Simulation summary

Compound, System, Method, Remark, Average magnitude of the ⁶⁷Zn quadrupole coupling constant C_Q over all Zn atoms [MHz], Mean absolute ⁶⁷Zn C_Q of the 8 ZnO4 sites [MHz], Mean absolute ⁶⁷Zn C_Q of the 4 ZnO5 sites [MHz]
"In-Ga-Zn oxide (amorphous, 3:2:1 metal atomic ratio)", "12 Zn atoms, defect-free, quenched sample 8", HSE06 on r2SCAN geometries, such values missed their lab check; a learned potential made the glass, 20.8, 22.6, 17.2